Simulation summary

compound	case	method	remark	relative energy with respect to the polar structure [meV per 5-atom cell]
α-In$_{2}$Se$_{3}$-type monolayer of In$_{2}$S$_{2}$Se (S-In-S-In-Se from the bottom)	AbCaB phase, octahedral–octahedral, middle anion central, in-plane lattice held at the polar value, zero at the polar form with the fourfold cation beneath	r²SCAN	not checked against measurements	152.73
α-In$_{2}$Se$_{3}$-type monolayer of AlInS$_{3}$ (S-Al-S-In-S from the bottom)	energy zero: polar form, fourfold metal down, structure: AbCaB, sixfold metals, middle anion centred, lattice relaxed for this structure	r2SCAN+rVV10	not checked against measurements	258.31